Calculated properties

Task: estimate the r2SCAN ΔSCF on r2SCAN+rVV10 geometries result for a surface Mg atom (bonded to 5 O, and to O of the adsorbate; 0.1 Å above the adsorbate-free surface's top heavy atom; one of 2 alike) beside reacted acetic acid (split into C2H3O2 (on Mg) and H (on O)) on bare MgO(100) surface (θ = 0.71 nm⁻²) (remark: other products may be lower).
Answer: ΔBE(Mg 2p3/2) vs. the substrate peak 0.64 eV, initial-state part of BE(Mg 2p3/2) − BE(substrate Mg 2p3/2) 0.38 eV and final-state relaxation term in BE(Mg 2p3/2) − BE(substrate Mg 2p3/2) 0.26 eV